Computed values

DD-RSH-CAM gives a Si atom occupying a Mo lattice site in rhombohedral MoS₂ a classical ΔEb for nonradiative electron capture at charge -1 of 1.06 eV.
HSE06 predicts that a Ru atom occupying a W lattice site in WO₃ in P2₁/c, No. 14 has a classical ΔEb for nonradiative electron capture at charge 0 of 0.16 eV.